r²SCAN+rVV10 predicts that the reaction C7H5O2* → C7H5O* + O* at a full inhibitor layer of benzoic acid (bound by PhCOOH → C7H5O2* + ½ H2; 5.4 per nm²) on clean Cu(111) (lateral cell area: 1.48 nm²) (remark: other bonds change too) has a Bader charge of the reacting Cu atom at the transition state of 0.30 e, a Bader charge of the reacting O atom at the transition state of -0.96 e and a Bader charge of the reacting C atom at the transition state of 0.84 e.